| Formula | Symmetry | Case | Theory | Remark | Result |
|---|---|---|---|---|---|
| gas-phase abstraction pathway from Ni(dmap)2 + H to Ni(CH3N(CH3)CHCH(CH3)O)(dmap) + H2 | - | dmap: 1-dimethylamino-2-propoxide | transition-state theory with Eckart tunneling on r2SCAN-D4//ωB97X-D3(BJ) | not checked against measurements; spin-contaminated | log₁₀ of the rate coefficient in cm³ molecule⁻¹ s⁻¹ at 100 °C in the high-pressure limit -10.1; log₁₀ of the rate coefficient in cm³ molecule⁻¹ s⁻¹ at 200 °C in the high-pressure limit -10.1; log₁₀ of the rate coefficient in cm³ molecule⁻¹ s⁻¹ at 300 °C in the high-pressure limit -10.1; log₁₀ of the rate coefficient in cm³ molecule⁻¹ s⁻¹ at 400 °C in the high-pressure limit -10.1 |
| (101)-oriented α-cristobalite SiO2 with a single-silanol surface concentration of 4.9 × 10¹⁴ cm⁻² | - | O atom (in C6H15O3Si; bonded to C and Si; accepting an H bond from O; one of 3 alike) of the adsorbed product of the step O-H* + Si(OEt)4 → O-Si(OEt)3* + EtOH, coverage 0.61 per nm² | r2SCAN ΔSCF on r2SCAN+rVV10 geometries | its lab check passed, but had no case like this; the product may have lower forms | binding energy Eb of the oxygen 1s level with respect to the vacuum level of the surface without adsorbates (calibrated to one measured line) 538.14 eV; ΔEB(O 1s) relative to the substrate line 0.16 eV; O 1s core-level shift excluding final-state screening, relative to the same line of the substrate 0.23 eV; final-state relaxation term in BE(O 1s) − BE(substrate O 1s) -0.07 eV |
| surface reaction CHCHC* + O* ⟶ CCHC* + OH* on the Rh(211) slab | - | - | RPBE//rev-vdW-DF2 | not checked against measurements | reaction energy E_rxn, non-interacting separate adsorbates 0.36 eV |
| rock-salt MgO | - | (111) film at +1% biaxial strain, space group R-3m, pseudocubic axes a ≤ b ≤ c | DFT (LDA) | the same calculation in PBEsol on the r2SCAN+rVV10 structure missed its lab check | optical dielectric constant along the a axis 3.13; optical dielectric constant along the b axis 3.13; high-frequency relative permittivity parallel to the c axis 3.13 |
| In in place of one Si atom 3.0 Å below the Co/Si-terminated CoSi(100) surface | - | - | RPBE on rescaled rev-vdW-DF2 geometries | the same calculation in rev-vdW-DF2 missed its lab check on pure metals; the clean slab may be magnetic | E_subst for In replacing Si, with μ(In) = E(InH3, gas) − (3/2)E(H2, gas) and μ(Si) = E(solid Si) per atom 0.91 eV |
| monoclinic HfO2 | P21/c | interstitial Rh, charge -1 | DFT-r2SCAN | - | QTAIM charge of a single O atom 2.0 Å away from the defect centre -1.21 e; QTAIM charge of a single O atom 2.1 Å away from the defect centre -1.31 e; QTAIM charge of a single O atom 2.2 Å away from the defect centre -1.27 e; QTAIM charge of a single O atom 2.5 Å away from the defect centre -1.34 e; average Bader charge of 2 Hf atoms 2.6 Å from the defect center 2.52 e; average Bader charge of 2 Hf atoms 2.7 Å from the defect center 2.54 e |
| sinoite (disilicon dinitride oxide) | - | Al substitutional on Si (Al_Si), net spin 1 μB at charge 0 and 0 μB at charge -1 | DFT-HSE06 | - | total mass-weighted distortion ΔQ (0/-1) 1.31 amu^½ Å; maximum atomic displacement between charge states 0 and -1 0.13 Å |
| Mo(CO)6 adsorbed on the Mo/N-terminated (001) surface of β-Mo2N | - | - | RPBE//rev-vdW-DF2 | the same calculation in rev-vdW-DF2 missed its lab check | chemisorption or physisorption energy (negative if bound) -0.92 eV; E_form using solid Mo and CH4, H2O and H2 gases as references 10.84 eV |
| pristine Mo(110) | - | C atom (in C3H9Si; bonded to 3 H and Si, and to Mo of the surface; one of 2 alike) of the adsorbed product of the step SiHMe3 → SiMe3* + H*, coverage 0.89 per nm² | r2SCAN+rVV10 | the product may have lower forms | C-H bond length (min) 1.09 Å; d_max(C–H) 1.12 Å; C-Si bond distance 1.92 Å; C(adsorbate)-Mo(surface) bond distance 2.65 Å; height relative to the topmost heavy atom of the surface before adsorption 2.8 Å |
| the aqueous cleavage of the Si-N bond of Si(NHSiH3)2F-NHSiH3 (a cluster model of silicon nitride) by water (helped by NH3) | - | 3 further explicit waters, etchant at 1 mol/L, associative path | PBE0-D3(BJ)/SMD//B3LYP-D4 | this method missed its lab check | free energy of the pre-reaction complex with respect to the isolated reactants at 25 °C 26.1 kJ mol⁻¹; free energy of TS1 (Si–O formation with H transfer) relative to the isolated reactants at 25 °C 52.8 kJ mol⁻¹; relative free energy ΔG of the adduct IM1 at 25 °C (separated reactants taken as zero) 20.3 kJ mol⁻¹; G(TS2) − G(separated reactants) for H transfer at 25 °C 34.3 kJ mol⁻¹; second-intermediate free energy referenced to the free reactants (adduct, 25 °C) 19.1 kJ mol⁻¹; Gibbs free energy of TS3 (Si-N bond cleavage) relative to the separated reactants at 25 °C 19.7 kJ mol⁻¹ |
| the gas-phase reaction Fe(cod)(CO)3 → Fe(CO)3 + cod | - | cod: 1,5-cyclooctadiene | CCSD(T)//PBE0-D3(BJ) | not checked against measurements; a large T1 diagnostic | bond strength as the dissociation enthalpy at T = 298 K 277.7 kJ mol⁻¹ |
| cubic diamond (carbon) | - | Mg–H complex (Mg_C–H_i), charge -1, atom: Mg with 1 H at 1.56 Å and 10 C at 1.78 to 2.51 Å, part of the defect | HSE06 ΔSCF on r2SCAN geometries | such values missed their lab check, which had only other elements; the frozen core may make Mg's shifts 10 to 20% too large | Mg 2p core-level binding energy shift relative to substitutional Mg on the C site in charge state -2 2.67 eV |
| Si(100)-(2×1):Cl surface (one Cl per dimer atom) after substitution of F for Cl at 5.1 sites/nm² | - | recoil ejection of SiF from the surface, kick along the outward normal to the group SiF as a whole, which has 3 Si-Si bonds to the surface and whose Si lies 1.93 Å below the highest atom, 1.18 nm² cell at 0 K, one trajectory after a recoil of 8.482 eV | r2SCAN molecular dynamics | - | E_kin,⊥(SiF) at t = 9 fs 7.47 eV; E_kin,⊥(SiF) at t = 18.85 fs 5.33 eV; E_kin,⊥(SiF) at t = 30.7 fs 3.38 eV; E_kin,⊥(SiF) at t = 45.44 fs 2.54 eV; E_kin,⊥(SiF) at t = 61.2 fs 2.05 eV; E_kin,⊥(SiF) at t = 80.99 fs 1.50 eV |
| gas-phase ion-pair formation e⁻ + Zr(OMe)3 → Zr(OMe)2⁺ + OCH3⁻ + e⁻ | - | - | r2SCAN-D4//ωB97X-D3(BJ) | not checked against measurements | reaction threshold energy from thermochemistry at 0 K 9.29 eV |
| the aqueous cleavage of the Ti-N bond of Ti(OH)3-NH2 (a cluster model of the oxidised surface of a nitride of Ti) by HF | - | 3 further explicit waters, etchant at 1 mol/L, a path on which the metal first binds the new group | PBE0-D3(BJ)/SMD//B3LYP-D4 | this method missed its lab check; the change with temperature is unreliable; the metal has fewer neighbors than in many solids, so may react far more easily than its film; the metal may hold too few waters; ωB97M-V's barriers on metals are below measured ones | log₁₀(k_TST/s⁻¹) per bond (80 °C, [etchant] = 1 M) 8.7 |
| the gas-phase reaction Si(CH3)3(NHSi(CH3)3) + Si(NH2)(OSiH3)3 → Si(CH3)3(NHSi(OSiH3)3) + Si(CH3)3(NH2) | - | second reactant: a molecular model of an amino group on oxide; surface modeled: silicon oxynitride | ωB97X-D3(BJ) | - | reacting Si-N bond length in reactant 1 1.73 Å; Si-N Mayer BO (reacting bond, reactant 1) 1.08; Hirshfeld charge q(Si) at the first reactant's reaction site 0.42 e; r(H-N) for the reacting bond of reactant 2 1.01 Å; MBO(H–N) for the reacting bond in the second reactant 0.93 |
| amorphous InGaZnO4 of low density (5.53 g/cm³) | - | O atom (neighbours Ga at 2.10 Å (which has 4 O), In at 2.13 Å (5 O), In at 2.13 Å (6 O), In at 2.19 Å (6 O); 3.84 Å from the defect) at interstitial H (charge -1; as H on metal; nearest metals Ga at 1.7 Å, Zn at 1.8 Å, Zn at 2.1 Å, Zn at 3.3 Å and Ga at 3.7 Å) | DFT-r2SCAN | such values missed their lab check; a learned potential made the glass; usually not the lowest form at this charge; includes a lasting rearrangement of the glass | C_Q(¹⁷O) -1.88 MHz; ηQ 0.51 |
| gas-phase dissociation GaMe2(SH) → GaMe(SH) + CH3 | - | - | ωB97M-V//ωB97X-D3(BJ) | not checked against measurements | BDE(0 K) 3.20 eV |
| single Cl atom bound to the Ni/Si-terminated NiSi(111) slab already carrying 2.6 extra Si adatoms per nm² | - | 1.16 nm² cell | rev-vdW-DF2 | - | shortest Cl-Si distance (adsorbate Cl, surface Si) 2.10 Å |
| gaseous Ti(OEt)3 | - | name: triethoxotitanium | binary-encounter-Bethe (BEB) theory on Hartree-Fock orbitals with an ωB97M-V threshold | not checked against measurements; Hartree-Fock's electronic state may differ from DFT's | maximum of the total ionization cross section σ_ion(E) for electron collisions 23.7 Å²; electron energy at the ionization cross section maximum 83 eV |
| the gas-phase ligand exchange InCl3 + SiH3N(CH3)2 → In(N(CH3)2)Cl2 + SiH3Cl | - | - | collision-limit rate theory on r2SCAN-D4//ωB97X-D3(BJ) | not checked against measurements; no saddle was found, and the real rate may be far lower; the pair may be trapped as a complex | base-10 logarithm of an upper limit to the limiting high-pressure rate constant k∞ in cm³ molecule⁻¹ s⁻¹ at 100 °C -16.1; base-10 logarithm of an upper limit to the limiting high-pressure rate constant k∞ in cm³ molecule⁻¹ s⁻¹ at 200 °C -14.8; base-10 logarithm of an upper limit to the limiting high-pressure rate constant k∞ in cm³ molecule⁻¹ s⁻¹ at 300 °C -14.0; base-10 logarithm of an upper limit to the limiting high-pressure rate constant k∞ in cm³ molecule⁻¹ s⁻¹ at 400 °C -13.4 |
| Nb3Au2 | I4/mmm, No. 139 | r2SCAN structure | DFT-PBEsol | - | areal ballistic conductance for transport normal to the (001) plane 0.485 ×10¹⁵ S/m²; areal ballistic conductance for transport normal to the (100) plane 0.685 ×10¹⁵ S/m²; areal ballistic conductance for transport normal to the (110) plane 0.670 ×10¹⁵ S/m²; areal ballistic conductance for transport normal to the (101) plane 0.678 ×10¹⁵ S/m²; areal ballistic conductance for transport normal to the (111) plane 0.668 ×10¹⁵ S/m² |
| 2×1 reconstruction of Si(100) saturated with one Cl per dimer atom, compared against amorphous SiO2 carrying 4.1 OH per nm² | - | initial uptake of HfCl4 after the inhibitor (dimethylamino)trimethylsilane (100 Pa; a layer with a one-molecule gap in each cell wherever it stays), precursor at 10 Pa | transition-state theory on HSE06-D3(BJ)//r2SCAN+rVV10 (no better than guessing on published processes) | r2SCAN+rVV10 missed its lab check on sticking probabilities; first steps on ideal surfaces, not a film's selectivity; one patch of a glass that a learned potential made; the limits are for a further step that takes 1 s or no time; the slab has a lower form; this approach missed its lab check on selectivity; uptake on Cl-terminated Si is rough; uptake on SiO2 may be too high | log10(uptake rate on Cl-terminated Si / uptake rate on SiO2) at 150 °C (lower bound) -36.3; log10(uptake rate on Cl-terminated Si / uptake rate on SiO2) at 250 °C (lower bound) -31.7; upper limit of log10 selectivity (ratio of uptake rates) for Cl-terminated Si over SiO2 at 150 °C -26.7; upper limit of log10 selectivity (ratio of uptake rates) for Cl-terminated Si over SiO2 at 250 °C -21.7 |
| Si-rich hydrogenated amorphous silicon nitride (a-SiN:H, 13 at.% H, Si52N56H16 supercell) | - | reaction Si-H + H2O → Si-OH + H2 of one molecule with one Si-H bond, at one 1.48 Å bond picked as typical, with the attacked Si bonded to 1 H and 3 N, and the leaving H to 1 Si | r2SCAN+rVV10 | this method missed its lab check on reaction energies; the glass is a bond-switching model | change in Gibbs free energy for reaction plus byproduct release to the gas at 1 bar per gaseous species and 25 °C -1.26 eV; change in Gibbs free energy for reaction plus byproduct release to the gas at 1 bar per gaseous species and 400 °C -1.16 eV; change in Gibbs free energy for reaction plus byproduct release to the gas at 1 bar per gaseous species and 900 °C -1.08 eV |
| H2F3⁻-induced Si–Si cleavage of SiH(SiH3)2-SiH3 in water (cluster model for Si) | - | 3 further explicit waters, etchant at 1 mol/L, an alternative to the lowest path found, direct path with no adduct | ωB97M-V/SMD//B3LYP-D4 | this method missed its lab check | activation free energy at 25 °C (largest rise from the reactants or any earlier minimum) 114.6 kJ mol⁻¹ |
| Lu4Rh7Ge6 | Im-3m | r2SCAN structure | DFT-r2SCAN | - | areal ballistic conductance for transport normal to the (001) plane 0.324 ×10¹⁵ S/m²; areal ballistic conductance for transport normal to the (110) plane 0.342 ×10¹⁵ S/m²; areal ballistic conductance for transport normal to the (111) plane 0.345 ×10¹⁵ S/m² |
| [Sb(NH3)(OH)3](aq) | - | seesaw, singlet | B3LYP-D4/C-PCM with no outer waters | - | Sb–NH3 bond length 2.485 Å; length of the shortest Sb–OH bond 2.033 Å; max. antimony–hydroxide bond length r(Sb–OH) 2.104 Å |
| gaseous MnBr(CO) | - | name: bromo(carbonyl)manganese | B2GP-PLYP-D3(BJ)//ωB97X-D3(BJ) | not checked against measurements; spin-contaminated | VIE 7.30 eV; adiabatic ionisation potential (AIP) 6.79 eV; vertical EA 1.05 eV |
| [WO2(C2H3O2)(OH)3]2- (solvent: water) | - | distorted octahedral, singlet, ligand bound by 1 carboxyl O; ligand, in any protonation state: acetate | ωB97M-V/SMD//B3LYP-D4 with no outer waters | - | energy of the highest occupied molecular orbital -9.807 eV; LUMO energy (may be a diffuse state) 1.018 eV; continuum solvation energy -868.0 kJ mol⁻¹; dipole moment about the center of mass 7.16 D |
| amorphous In-Zn-O with In:Zn = 1:3 | - | Zn atom (neighbours O at 1.97, 1.97, 2.00 and 2.04 Å; nearest metal Zn at 2.87 Å; 3.69 Å from the defect) at an O vacancy (charge +2; the missing O was bonded to 3 In and 1 Zn; nearest metals In at 2.0 Å, In at 2.2 Å, In at 2.6 Å, Zn at 2.8 Å and Zn at 2.9 Å) | HSE06 on r2SCAN geometries | such values missed their lab check; a learned potential made the glass; includes a lasting rearrangement of the glass | C_Q(⁶⁷Zn) 22.6 MHz; ηQ 0.86 |
| Ni3Sb | Pmmn, No. 59 | r2SCAN structure, axes a < c < b | r2SCAN + Boltzmann transport with a constant mean free path | this method missed its lab check; the bands' parts of the mean Hall coefficient nearly cancel, so unequal scattering could change even its sign | apparent carrier concentration from the magnitude of the mean Hall coefficient at 295 K 46.1 ×10²² cm⁻³; μH/λ at 295 K (mean free path λ in nm) 0.157 cm²/(V s) |
| surface reaction CH2CHCH2_ads → CH2CCH2_ads + H_ads on single-crystal Ir(211) | - | - | harmonic transition-state theory on optB88-vdW//rev-vdW-DF2 | the same calculation in rev-vdW-DF2 missed its lab check on barriers | log10 k_fwd (s⁻¹) at 200 °C 5.3; log10 k_fwd (s⁻¹) at 300 °C 6.6; log10 k_fwd (s⁻¹) at 400 °C 7.4; lg(k_rev/s⁻¹) at 300 °C, site-normalised, unit coverages 7.7 |